Crystal; Method; Remark; log10 of the forward rate constant in s⁻¹ at 200 °C; log10 of the forward rate constant in s⁻¹ at 300 °C; log10 of the forward rate constant in s⁻¹ at 400 °C; Base-10 logarithm of the per-site reverse rate constant in s⁻¹ at 300 °C and unit coverages
elementary step *Al(N(CH3)3) → *Al + *N(CH3)3 over Ni(111); harmonic transition-state theory on optB88-vdW//rev-vdW-DF2; the same calculation in rev-vdW-DF2 missed its lab check on barriers; 4.3; 5.9; 7.0; 8.4